Formula & System & Functional & Remark & Result \\
\hline
aqueous oxidation of the Si-H bond of Si(SiH3)3-H (a cluster model of silicon) by H2O2 with HF & concerted oxidation pathway, 3 extra explicit waters, 1 mol L⁻¹ pre-associated etchant & PBE0-D3(BJ)/SMD//B3LYP-D4 & this method missed its lab check & relative Gibbs energy of the pre-reactive complex (25 °C, separated reactants as zero) 23.8 kJ mol⁻¹; Gibbs free energy of activation relative to the separated reactants at 25 °C (Si–O and H–O forming, Si–H and O–O breaking, 4 H transferred) 129.9 kJ mol⁻¹; free energy of the product complex with respect to the isolated reactants at 25 °C -381.6 kJ mol⁻¹ \\
gas-phase dissociative ionization e⁻ + SiH2Et → SiH2 + C2H5⁺ + 2 e⁻ & - & r2SCAN-D4//ωB97X-D3(BJ) & not checked against measurements & thermodynamic threshold (T = 0 K) 11.00 eV \\
the reaction SiH2Br2* → SiHBr2* + H* on Si-terminated tetragonal MoSi2(112) & - & RPBE//rev-vdW-DF2 & not checked against measurements & ΔE$_{rxn}$ (species adsorbed separately) -1.17 eV \\
MAX-phase GaMo$_{2}$C & - & r2SCAN + Boltzmann transport with electron-phonon scattering & this method missed its lab check on Hall coefficients for a constant mean free path; so anisotropic that a polycrystal's value can lie far from the mean & 295 K ordinary Hall coeff. (low field, B along a, − for electrons, + for holes) 0.259 ×10⁻¹⁰ m³/C; ordinary weak-field Hall coefficient at 295 K with the field along the c axis (negative for electron-like carriers) 1.61 ×10⁻¹⁰ m³/C; directionally averaged low-field Hall coefficient R$_{0}$ at T = 295 K 0.709 ×10⁻¹⁰ m³/C; lattice-scattering-limited Hall mobility at 295 K based on averages over directions 2.2 cm² V⁻¹ s⁻¹ \\
InGaZnO$_{4}$ in a low-density amorphous state at 5.24 g/cm³ & O atom (bonded to 1 In and 2 Ga; 3.00 Å from the defect) at an O vacancy holding one H (charge -1; as H on metal; the missing O was bonded to 2 Ga and 1 Zn; nearest metals Ga at 1.4 Å, Ga at 1.4 Å, Zn at 1.9 Å, Ga at 3.8 Å and In at 3.8 Å) & HSE06 on r2SCAN geometries & such values missed their lab check; a learned potential made the glass; metals trap two of the electrons, and in HSE06 such forms are almost never as stable as charge +1 & ¹⁷O quadrupolar coupling constant C_Q 4.36 MHz \\
pristine RuAl(110) & C atom (bonded to O and W; one of 3 alike) of intact adsorbed W(CO)6, adsorbed at a surface density of 1.00 × 10¹⁴ per cm² & PBEsol ΔSCF on r2SCAN+rVV10 geometries & its lab check passed, but had no case like this; at best metastable, as a reacted form is lower & C 1s binding energy (referenced to the Fermi level, calibrated to one measured line) 285.94 eV \\
Si$_{0.5}$Ge$_{0.5}$(100)-(2×1) with the dangling bond of each dimer atom saturated by one H & reaction Ge-H* + Ge2H6 → Ge-GeH2(GeH3)* + H2, in-plane cell area 1.22 nm² & rev-vdW-DF2//r2SCAN+rVV10 & not checked against measurements; one random arrangement of the alloy & reaction energy from the separated reactants to the adsorbed products -0.66 eV; net reaction energy with reactants and products at infinite separation -0.61 eV; desorption energy of the gaseous by-product 0.04 eV \\
surface obtained from bare monoclinic HfO$_{2}$($\bar{1}$11) by removing 1.5 O per nm² and filling the vacated sites with S & 1.31 nm² slab cell & r2SCAN+rVV10 & from a provisional projection & ICOHP_avg,before of retained Hf–O back bonds for surface Hf that ends up bonded to 1 added S -4.87 eV; mean ICOHP of remaining hafnium–oxygen back bonds after the modification at surface Hf attached to 1 added S -4.96 eV \\